crystal; space group; system; functional; remark; result
CuRh2Hf; P4/mmm; -; DFT-PBEsol; -; lowest zone-centre optic mode frequency (negative when imaginary) 126.8 cm-1
Ru4V3Sc; P4/mmm; -; DFT-r2SCAN; -; DOS within ~0.2 eV of EF 1.105 states/eV per atom
GaLaAlCa; F-43m; constrained to the CaMgLaGa lattice; DFT-HSE06; -; "DOS within ~0.2 eV of EF 0.644 states/eV per atom; average Fermi velocity 5.746 10⁵ m/s"
PbSnCl4; P-1; -; DFT-PBEsol; without LO-TO splitting; highest Γ-point phonon frequency 206 cm-1